At the HSE06 + SOC level, the MgS/Mg₀.₈₁₂₅Cd₀.₁₈₇₅S interface, coherently strained to (001)-oriented GaAs shows a conduction-band offset (second layer minus the first layer) of -0.401 eV, a valence-band offset (first layer minus the second layer) of -0.244 eV, a calculated band gap Eg of the first layer of 4.534 eV and a calculated band gap Eg of the second layer of 3.889 eV.
At the r²SCAN+rVV10 with HSE06 band edges level, zinc-blende BN(110) contacted by hexagonal Ti(0001) (remark: this method failed a lab check: a barrier's change between two metals on one substrate) shows a Schottky barrier to the conduction band of 3.24 eV and a Schottky barrier to the valence band of 2.55 eV.
At the r²SCAN+rVV10 with HSE06 band edges level, hexagonal ZnS(101̄0) [4H polytype] contacted by orthorhombic TiGe₂(111) (remark: this method failed a lab check: a barrier's change between two metals on one substrate) shows a Schottky barrier to the conduction band of 1.91 eV and a Schottky barrier to the valence band of 1.53 eV.
According to r²SCAN+rVV10, hexagonal Ti(101̄0) deposited on tetragonal Ta₂Se(001) has a work of interfacial separation of 1.94 J m⁻², a minimum atom–atom distance between film and substrate of 2.40 Å and a work function difference (film minus the substrate) of 0.28 eV.